Calculated properties

amorphous InGaZnO4 of low density (5.24 g/cm³), O atom (neighbours Ga at 1.86 Å (which has 4 O), Ga at 1.91 Å (4 O), In at 2.30 Å (5 O); 3.17 Å from the defect) at an O vacancy (charge +1; the missing O was bonded to 1 In and 2 Zn; nearest metals Zn at 2.1 Å, Zn at 2.2 Å, In at 2.2 Å, Zn at 3.5 Å and In at 5.0 Å); r2SCAN (remark: not checked against measurements; a learned potential made the glass; this form is never the stable one in HSE06); isotropic ¹⁷O hyperfine constant a_iso: -51.3 MHz; ¹⁷O hyperfine coupling Axx (smallest-magnitude principal value): -44.8 MHz; ¹⁷O hyperfine coupling Ayy (intermediate-magnitude principal value): -45.0 MHz; principal ¹⁷O hyperfine coupling constant of largest magnitude: -64.0 MHz
amorphous In-Zn oxide (In:Zn = 1:5), O atom (neighbours Zn at 1.93 Å (which has 4 O), In at 2.09 Å (5 O), In at 2.13 Å (4 O), Zn at 2.35 Å (5 O); 3.63 Å from the defect) at an O vacancy holding one H (charge 0; as H on metal; the missing O was bonded to 2 In and 1 Zn; nearest metals In at 2.3 Å, Zn at 2.5 Å, Zn at 2.6 Å, In at 2.7 Å and In at 2.8 Å); HSE06 on r²SCAN geometries (remark: not checked against measurements; a learned potential made the glass; the structure isn't a minimum in HSE06; this form is never the stable one in HSE06); isotropic ¹⁷O hyperfine constant a_iso: -43.4 MHz; ¹⁷O hyperfine coupling Axx (smallest-magnitude principal value): -33.1 MHz; ¹⁷O hyperfine coupling Ayy (intermediate-magnitude principal value): -33.3 MHz; principal ¹⁷O hyperfine coupling constant of largest magnitude: -63.8 MHz
amorphous 1:3:6 indium-gallium-zinc oxide, O atom (neighbours Ga at 1.82 Å (which has 4 O), Zn at 1.92 Å (2 O), In at 2.07 Å (5 O); 3.2 Å from the defect) at an O vacancy (charge +1; the missing O was bonded to 1 Ga and 3 Zn; nearest metals Zn at 1.7 Å, Zn at 1.7 Å, Zn at 2.5 Å, Ga at 2.8 Å and Zn at 3.1 Å); HSE06 on r²SCAN geometries (remark: not checked against measurements; a learned potential made the glass; this form is never the stable one in HSE06); isotropic ¹⁷O hyperfine constant a_iso: -50.2 MHz; ¹⁷O hyperfine coupling Axx (smallest-magnitude principal value): -42.6 MHz; ¹⁷O hyperfine coupling Ayy (intermediate-magnitude principal value): -43.0 MHz; principal ¹⁷O hyperfine coupling constant of largest magnitude: -65.0 MHz
amorphous InGaO_x (In/Ga = 1/5), O atom (neighbours Ga at 1.88 Å (which has 4 O), Ga at 1.92 Å (4 O), Ga at 1.96 Å (4 O); 1.71 Å from the defect) at an O vacancy (charge +1; the missing O was bonded to 3 Ga; nearest metals Ga at 1.8 Å, Ga at 1.8 Å, Ga at 2.1 Å, Ga at 3.6 Å and Ga at 3.7 Å); r2SCAN (remark: not checked against measurements; a learned potential made the glass; this form is never the stable one in HSE06); isotropic ¹⁷O hyperfine constant a_iso: -94.0 MHz; ¹⁷O hyperfine coupling Axx (smallest-magnitude principal value): -85.0 MHz; ¹⁷O hyperfine coupling Ayy (intermediate-magnitude principal value): -86.0 MHz; principal ¹⁷O hyperfine coupling constant of largest magnitude: -111 MHz
amorphous 1:1:4 indium-gallium-zinc oxide, O atom (neighbours Zn at 1.96 Å (which has 4 O), Zn at 2.01 Å (4 O), In at 2.10 Å (5 O), In at 2.23 Å (5 O); 2.5 Å from the defect) at interstitial H (charge 0; as H on metal; nearest metals Zn at 1.8 Å, Zn at 2.0 Å, In at 2.4 Å, Zn at 2.6 Å and In at 3.0 Å); HSE06 on r²SCAN geometries (remark: a learned potential made the glass; the structure isn't a minimum in HSE06; this form is never the stable one in HSE06); isotropic ¹⁷O hyperfine constant a_iso: -22.9 MHz; ¹⁷O hyperfine coupling Axx (smallest-magnitude principal value): -10.9 MHz; ¹⁷O hyperfine coupling Ayy (intermediate-magnitude principal value): -11.4 MHz; principal ¹⁷O hyperfine coupling constant of largest magnitude: -46.3 MHz
amorphous GaZnO_x (Ga/Zn = 1/2), O atom (neighbours Zn at 1.97 Å (which has 4 O), Zn at 2.03 Å (4 O), Zn at 2.04 Å (4 O), Zn at 2.14 Å (4 O); H at 2.28 Å; 2.28 Å from the defect) with the most spin in its sphere at interstitial H (charge 0; as H on metal; nearest metals Zn at 1.7 Å, Zn at 1.8 Å, Zn at 1.9 Å, Zn at 2.8 Å and Zn at 3.5 Å); HSE06 on r²SCAN geometries (remark: a learned potential made the glass; the structure isn't a minimum in HSE06; this form is never the stable one in HSE06); isotropic ¹⁷O hyperfine constant a_iso: -55.0 MHz; ¹⁷O hyperfine coupling Axx (smallest-magnitude principal value): -14.0 MHz; ¹⁷O hyperfine coupling Ayy (intermediate-magnitude principal value): -15.0 MHz; principal ¹⁷O hyperfine coupling constant of largest magnitude: -137 MHz
amorphous In-Ga oxide (In:Ga = 3:1), O atom (neighbours Ga at 2.02 Å (which has 4 O), In at 2.16 Å (5 O), In at 2.22 Å (5 O), In at 2.26 Å (5 O); 2.65 Å from the defect) at an O vacancy (charge +1; the missing O was bonded to 4 In; nearest metals In at 2.2 Å, In at 2.3 Å, In at 2.3 Å, In at 2.4 Å and In at 3.6 Å); HSE06 on r²SCAN geometries (remark: not checked against measurements; a learned potential made the glass; it may ionize in a larger cell; this form is never the stable one in HSE06); isotropic ¹⁷O hyperfine constant a_iso: -69.1 MHz; ¹⁷O hyperfine coupling Axx (smallest-magnitude principal value): -61.3 MHz; ¹⁷O hyperfine coupling Ayy (intermediate-magnitude principal value): -62.5 MHz; principal ¹⁷O hyperfine coupling constant of largest magnitude: -83.6 MHz
non-crystalline Ga₂O₃, O atom (neighbours Ga at 1.85 Å (which has 4 O), Ga at 1.88 Å (5 O), Ga at 2.12 Å (6 O); 2.18 Å from the defect) at an O vacancy (charge +1; the missing O was bonded to 4 Ga; nearest metals Ga at 1.7 Å, Ga at 2.1 Å, Ga at 2.2 Å, Ga at 2.3 Å and Ga at 3.3 Å); r2SCAN (remark: not checked against measurements; a learned potential made the glass; this form is never the stable one in HSE06); isotropic ¹⁷O hyperfine constant a_iso: -72.5 MHz; ¹⁷O hyperfine coupling Axx (smallest-magnitude principal value): -60.0 MHz; ¹⁷O hyperfine coupling Ayy (intermediate-magnitude principal value): -60.6 MHz; principal ¹⁷O hyperfine coupling constant of largest magnitude: -96.8 MHz
amorphous 1:3:2 indium-gallium-zinc oxide, O atom (neighbours Ga at 1.92 Å (which has 4 O), Zn at 2.00 Å (4 O), In at 2.17 Å (4 O), Zn at 2.19 Å (4 O); 3.05 Å from the defect) at an O vacancy (charge +1; the missing O was bonded to 2 In and 1 Ga; nearest metals In at 1.6 Å, In at 2.3 Å, Ga at 2.8 Å, Zn at 3.3 Å and Ga at 3.4 Å); LAK on r²SCAN geometries (remark: not checked against measurements; a learned potential made the glass; this form is never the stable one in HSE06); isotropic ¹⁷O hyperfine constant a_iso: -36.9 MHz; ¹⁷O hyperfine coupling Axx (smallest-magnitude principal value): -30.6 MHz; ¹⁷O hyperfine coupling Ayy (intermediate-magnitude principal value): -30.8 MHz; principal ¹⁷O hyperfine coupling constant of largest magnitude: -49.2 MHz
amorphous 1:1:2 indium-gallium-zinc oxide, O atom (neighbours Ga at 1.87 Å (which has 4 O), Zn at 1.91 Å (4 O), Ga at 2.01 Å (5 O); 3.15 Å from the defect) at an O vacancy (charge +1; the missing O was bonded to 1 In and 2 Zn; nearest metals Zn at 1.7 Å, Zn at 2.2 Å, In at 2.2 Å, Zn at 2.8 Å and In at 3.2 Å); r2SCAN (remark: not checked against measurements; a learned potential made the glass; it may ionize in a larger cell; this form is never the stable one in HSE06); isotropic ¹⁷O hyperfine constant a_iso: -30.2 MHz; ¹⁷O hyperfine coupling Axx (smallest-magnitude principal value): -25.6 MHz; ¹⁷O hyperfine coupling Ayy (intermediate-magnitude principal value): -25.7 MHz; principal ¹⁷O hyperfine coupling constant of largest magnitude: -39.1 MHz
amorphous GaZnO_x (Ga/Zn = 2/1), O atom (neighbours Ga at 1.86 Å (which has 4 O), Ga at 1.89 Å (3 O), Ga at 1.97 Å (4 O); 2.46 Å from the defect) at an O vacancy (charge +1; the missing O was bonded to 2 Ga and 2 Zn; nearest metals Ga at 1.8 Å, Ga at 2.0 Å, Zn at 2.5 Å, Zn at 2.5 Å and Zn at 2.8 Å); r2SCAN (remark: not checked against measurements; a learned potential made the glass; this form is never the stable one in HSE06); isotropic ¹⁷O hyperfine constant a_iso: -172 MHz; ¹⁷O hyperfine coupling Axx (smallest-magnitude principal value): -161 MHz; ¹⁷O hyperfine coupling Ayy (intermediate-magnitude principal value): -162 MHz; principal ¹⁷O hyperfine coupling constant of largest magnitude: -194 MHz
amorphous InZnO_x (In/Zn = 1/2), O atom (neighbours Zn at 1.94 Å (which has 4 O), Zn at 1.94 Å (3 O), In at 2.28 Å (5 O), In at 2.35 Å (6 O); 2.55 Å from the defect) at an O vacancy (charge +1; the missing O was bonded to 4 Zn; nearest metals Zn at 1.9 Å, Zn at 1.9 Å, Zn at 2.0 Å, Zn at 2.4 Å and Zn at 3.4 Å); HSE06 on r²SCAN geometries (remark: not checked against measurements; a learned potential made the glass; it may ionize in a larger cell; this form is never the stable one in HSE06); isotropic ¹⁷O hyperfine constant a_iso: -49.0 MHz; ¹⁷O hyperfine coupling Axx (smallest-magnitude principal value): -39.9 MHz; ¹⁷O hyperfine coupling Ayy (intermediate-magnitude principal value): -40.1 MHz; principal ¹⁷O hyperfine coupling constant of largest magnitude: -67.0 MHz
amorphous 2:3:1 indium-gallium-zinc oxide, O atom (neighbours Ga at 1.87 Å (which has 3 O), Ga at 1.89 Å (4 O), Ga at 1.91 Å (4 O); 3.02 Å from the defect) at an O vacancy (charge +1; the missing O was bonded to 1 In and 2 Ga; nearest metals Ga at 1.7 Å, In at 2.1 Å, Ga at 2.6 Å, Ga at 2.6 Å and Ga at 3.4 Å); HSE06 on r²SCAN geometries (remark: not checked against measurements; a learned potential made the glass; this form is never the stable one in HSE06); isotropic ¹⁷O hyperfine constant a_iso: -61.4 MHz; ¹⁷O hyperfine coupling Axx (smallest-magnitude principal value): -54.6 MHz; ¹⁷O hyperfine coupling Ayy (intermediate-magnitude principal value): -55.2 MHz; principal ¹⁷O hyperfine coupling constant of largest magnitude: -74.6 MHz
amorphous 5:1:3 indium-gallium-zinc oxide, O atom (neighbours Zn at 1.92 Å (which has 4 O), Zn at 2.10 Å (4 O), In at 2.12 Å (5 O), In at 2.29 Å (4 O); 2.8 Å from the defect) at an O vacancy (charge +1; the missing O was bonded to 3 In and 1 Zn; nearest metals In at 1.9 Å, In at 2.1 Å, In at 2.7 Å, Zn at 2.7 Å and In at 3.6 Å); HSE06 on r²SCAN geometries (remark: not checked against measurements; a learned potential made the glass; it may ionize in a larger cell; this form is never the stable one in HSE06); isotropic ¹⁷O hyperfine constant a_iso: -51.1 MHz; ¹⁷O hyperfine coupling Axx (smallest-magnitude principal value): -41.7 MHz; ¹⁷O hyperfine coupling Ayy (intermediate-magnitude principal value): -42.0 MHz; principal ¹⁷O hyperfine coupling constant of largest magnitude: -69.6 MHz
amorphous GaZnO_x (Ga/Zn = 1/5), O atom (neighbours Zn at 1.92 Å (which has 3 O), Zn at 1.93 Å (3 O), Zn at 1.93 Å (4 O), Zn at 2.28 Å (4 O); 3.29 Å from the defect) at an O vacancy (charge +1; the missing O was bonded to 4 Zn; nearest metals Zn at 1.8 Å, Zn at 2.3 Å, Zn at 2.5 Å, Zn at 2.7 Å and Zn at 3.1 Å); r2SCAN (remark: not checked against measurements; a learned potential made the glass; it may ionize in a larger cell; this form is never the stable one in HSE06); isotropic ¹⁷O hyperfine constant a_iso: -36.6 MHz; ¹⁷O hyperfine coupling Axx (smallest-magnitude principal value): -30.4 MHz; ¹⁷O hyperfine coupling Ayy (intermediate-magnitude principal value): -30.5 MHz; principal ¹⁷O hyperfine coupling constant of largest magnitude: -48.9 MHz
amorphous 2:1:2 indium-gallium-zinc oxide, O atom (neighbours Ga at 1.88 Å (which has 4 O), Zn at 1.95 Å (3 O), Zn at 2.23 Å (4 O), In at 2.23 Å (6 O); 2.42 Å from the defect) at an O vacancy (charge +1; the missing O was bonded to 2 In and 2 Zn; nearest metals Zn at 1.8 Å, Zn at 1.9 Å, In at 2.2 Å, In at 2.6 Å and Ga at 3.3 Å); HSE06 on r²SCAN geometries (remark: not checked against measurements; a learned potential made the glass; it may ionize in a larger cell; this form is never the stable one in HSE06); isotropic ¹⁷O hyperfine constant a_iso: -52.6 MHz; ¹⁷O hyperfine coupling Axx (smallest-magnitude principal value): -44.7 MHz; ¹⁷O hyperfine coupling Ayy (intermediate-magnitude principal value): -45.0 MHz; principal ¹⁷O hyperfine coupling constant of largest magnitude: -68.2 MHz
amorphous In-Ga-Zn oxide (In:Ga:Zn = 5:1:6), O atom (neighbours Ga at 1.87 Å (which has 3 O), Zn at 2.00 Å (4 O), In at 2.22 Å (6 O); 2.89 Å from the defect) at an O vacancy (charge +1; the missing O was bonded to 1 In, 1 Ga and 1 Zn; nearest metals Ga at 1.8 Å, Zn at 2.1 Å, In at 2.4 Å, Zn at 3.3 Å and Zn at 3.8 Å); HSE06 on r²SCAN geometries (remark: not checked against measurements; a learned potential made the glass; it may ionize in a larger cell; this form is never the stable one in HSE06); isotropic ¹⁷O hyperfine constant a_iso: -67.8 MHz; ¹⁷O hyperfine coupling Axx (smallest-magnitude principal value): -56.7 MHz; ¹⁷O hyperfine coupling Ayy (intermediate-magnitude principal value): -57.5 MHz; principal ¹⁷O hyperfine coupling constant of largest magnitude: -89.1 MHz
amorphous GaZnO_x (Ga/Zn = 1/1), O atom (neighbours Ga at 1.85 Å (which has 3 O), Zn at 1.88 Å (3 O), Zn at 1.92 Å (4 O); 3.3 Å from the defect) at an O vacancy (charge +1; the missing O was bonded to 3 Ga; nearest metals Ga at 1.9 Å, Ga at 2.3 Å, Zn at 2.8 Å, Ga at 3.0 Å and Zn at 3.4 Å); HSE06 on r²SCAN geometries (remark: not checked against measurements; a learned potential made the glass; this form is never the stable one in HSE06); isotropic ¹⁷O hyperfine constant a_iso: -60.1 MHz; ¹⁷O hyperfine coupling Axx (smallest-magnitude principal value): -49.6 MHz; ¹⁷O hyperfine coupling Ayy (intermediate-magnitude principal value): -50.0 MHz; principal ¹⁷O hyperfine coupling constant of largest magnitude: -80.5 MHz
amorphous InGaO_x (In/Ga = 1/2), O atom (neighbours Ga at 1.94 Å (which has 5 O), In at 2.20 Å (5 O), In at 2.23 Å (6 O); H at 1.81 Å; 1.81 Å from the defect) with the most spin in its sphere at an O vacancy holding two H (charge +1; as two H on metals; the missing O was bonded to 1 In and 2 Ga; nearest metals Ga at 1.8 Å, In at 2.4 Å, In at 3.1 Å, Ga at 3.3 Å and Ga at 3.4 Å); r2SCAN (remark: a learned potential made the glass; this form is never the stable one in HSE06); isotropic ¹⁷O hyperfine constant a_iso: -113 MHz; ¹⁷O hyperfine coupling Axx (smallest-magnitude principal value): -47.0 MHz; ¹⁷O hyperfine coupling Ayy (intermediate-magnitude principal value): -49.0 MHz; principal ¹⁷O hyperfine coupling constant of largest magnitude: -244 MHz